Computed values

Formula  Space group  System  Functional  Remark  Result
Hf-doped wurtzite ZnO with Hf on 4.17% of cation sites and charge-compensating vacancies on 4.17% of cation sites  -  zero stress, one Zn44Hf2O48 special quasirandom structure (SQS)  r2SCAN meta-GGA  not checked against measurements  √(C_33^D/ρ) 5.38 km s⁻¹
the gas-phase dissociation GaH(OH2) → GaH + H2O  -  -  B2GP-PLYP-D3(BJ)//ωB97X-D3(BJ)  not checked against measurements  D_0 0.26 eV
Zr–Pd pair (neutral atoms, isolated)  -  lowest-lying state found, measured from the free-atom dissociation limit  scalar-relativistic ωB97M-V  not checked against measurements  V(r = 2.2 Å) -1.945 eV
amorphous In-Ga-Zn oxide (In:Ga:Zn = 2:1:3)  -  Ga atom (bonded to 5 O; to 4 O without the defect; 2.77 Å from the defect) at interstitial H (charge +1; as a hydroxyl; nearest metals Zn at 2.3 Å, Zn at 2.3 Å, Zn at 2.7 Å, Zn at 2.7 Å and Ga at 2.8 Å)  r2SCAN meta-GGA  such values missed their lab check; a learned potential made the glass  ⁷¹Ga quadrupolar coupling constant C_Q 12.8 MHz; η (EFG) 0.56
gas-phase reaction BH2(OEt) → BH3 + MeCHO  -  -  PBE0-D3(BJ)  not checked against measurements; the saddle lies below the separated products  ΔH‡ (298 K), one step 196.4 kJ mol⁻¹; S_TS − S_reactants at 298 K and 1 bar, single step 0 J/(mol K)
single Ag atom on free-standing graphene with a V_C monovacancy, 2% biaxial tensile strain  -  adsorption site, 71-atom periodic sheet  r2SCAN+rVV10  -  vacuum level on the atom's side minus Fermi level 4.03 eV
amorphous Al2O3 surface with an OH density of 7.2 nm⁻²  -  reaction MoCl5 → MoCl4* + Cl* at a full inhibitor layer of hexanethiol (bound by HexSH + OH* → C6H13S* + H2O; 4.5 per nm²), 1.11 nm² periodic slab, gas held at 10 Pa  transition-state theory on rev-vdW-DF2//r2SCAN+rVV10  not checked against measurements; a higher saddle may lie on the way; a surface atom is drawn up, over an unknown barrier; an unconfirmed saddle; one patch of a glass that a learned potential made; the product can fall back, so it assumes a further step that takes 1 s; the slab has a lower form; with estimated vibrations  log₁₀ of the net reaction rate per surface site (s⁻¹) at 250 °C, side reactions ignored -25.7; log₁₀ of the net reaction rate per surface site (s⁻¹) at 400 °C, side reactions ignored -23.1; log₁₀ of the net reaction rate per surface site (s⁻¹) at 550 °C, side reactions ignored -21.4
amorphous Si3N4 with 4.3 NH2 and 4.3 NH per nm²  -  HfCl4 adsorbed on a full inhibitor layer of 1,2,4-triazole (bound by triazole + NH2* → C2H2N3* + NH3; 3.4 per nm²), less one molecule per cell,, 1.16 nm² cell, gas at 10 Pa  transition-state theory on r2SCAN+rVV10  not checked against measurements; one patch of a glass that a learned potential made; the slab has a lower form; with estimated vibrations  log₁₀ of the equilibrium fractional surface coverage of the undissociated molecule at 250 °C, reactions excluded 0.0
polar Pca2₁ phase of HfO2 doped with N on 3.12% of anion sites and compensated by vacancies on 1.56% of O sites  -  0 GPa, relaxed Hf32O61N2 supercell, single domain, 1-axis on the long axis, 3-axis on the polarization vector as defined from cubic fluorite  HSE06 hybrid DFT  not checked against measurements  piezoelectric strain coefficient d33 -1.0 pm/V; piezoelectric strain coefficient d31 -3.2 pm/V; piezoelectric strain coefficient d32 -1.5 pm/V; piezoelectric strain coefficient d15 -2.6 pm/V; piezoelectric strain coefficient d24 5.7 pm/V; d33,f of a substrate-clamped film along the c axis -2.34 pm/V
cubic diindium trioxide  -  F_O-N_O pair, defect charge +1, electron spin 1/2, point symmetry ~C1  DD-PBE0 on HSE06 geometries  -  integrated spin density summed over all F sites 0.01 electrons; integrated spin density summed over all In sites 0.00 electrons; integrated spin density summed over all N sites 0.86 electrons; integrated spin density summed over all O sites 0.13 electrons
adsorbed CH3CCHC(C)O on Mo(321)  -  -  rev-vdW-DF2  -  adsorbate net charge from Bader charge analysis -2.26 e; Δφ on adsorption at 1.11 nm² per adsorbate -0.28 eV; ω_max of the adsorbate (harmonic) 3002 1/cm
2H-WSe2  P63/mmc  N on Se's site next to Nb on W's site, 2H polytype, at the measured lattice, charge 0, Cs symmetry, local vibrational mode: the highest of 3  r2SCAN meta-GGA  -  vibrational frequency in the harmonic approximation 610 1/cm; harmonic wavenumber after ¹⁴N → ¹⁵N isotopic substitution at the defect N atom 591 1/cm
HF2⁻-mediated Si–N bond breaking in the Si(NHSiH3)(OH)2-NHSiH3 cluster model of silicon nitride in water  -  with 3 extra explicit water molecules and 1 M etchant, via an associative route  ωB97M-V/C-PCM//B3LYP-D4  this method missed its lab check; the change with temperature is unreliable; ωB97M-V's Si-N barriers are far below those from measured etch rates  per-bond log10 TST rate (rate in s⁻¹) for 1 M etchant at T = 80 °C 1.9
the gas-phase dissociation AsHCl2 → AsHCl + Cl  -  -  CCSD(T)//ωB97X-D3(BJ)  not checked against measurements  D_0 3.11 eV
isolated H adatom on Cu(111)  -  -  r2SCAN+rVV10  -  shortest distance to an Cu atom at the transition state of the lowest-barrier hop 1.65 angstrom; elevation above the unadsorbed surface's outermost atom at the activated state of the easiest hop 1.11 angstrom; Bader charge at the saddle point for the most favorable hop -0.27 e; Hirshfeld spin moment (absolute value) of the diffusing adatom at the top of the lowest hopping barrier 0.00 μB
bare Cu(111) vs. a-SiO2 (4.1 OH/nm²)  -  initial uptake of HfCl4 after the inhibitor trimethoxy(phenyl)silane (100 Pa; a full layer wherever it stays), precursor pressure of 10 Pa  transition-state theory on r2SCAN+rVV10 (no better than guessing on published processes)  this method missed its lab check on sticking probabilities; first steps on ideal surfaces, not a film's selectivity; one patch of a glass that a learned potential made; the limits are for a further step that takes 1 s or no time; the slab has a lower form; this approach missed its lab check on selectivity  lower bound on the base-10 logarithm of the uptake rate on Cu(111) relative to SiO2 at 150 °C -3.0; lower bound on the base-10 logarithm of the uptake rate on Cu(111) relative to SiO2 at 250 °C -5.5; lower bound on the base-10 logarithm of the uptake rate on Cu(111) relative to SiO2 at 350 °C -7.1; upper end of the range of log10(rate on Cu(111) / rate on SiO2) for uptake at 150 °C 0.0; upper end of the range of log10(rate on Cu(111) / rate on SiO2) for uptake at 250 °C 0.0; upper end of the range of log10(rate on Cu(111) / rate on SiO2) for uptake at 350 °C 0.0